Computed values

C13H18F3NO4 in P21 | r2SCAN+rVV10 | principal component of the electric field gradient at the nitrogen site -8.26 ×10²¹ V/m² | ηQ(N) 0.02 | N quadrupolar coupling constant CQ (absolute value) 4.08 MHz | highest NQR transition frequency for N 3.09 MHz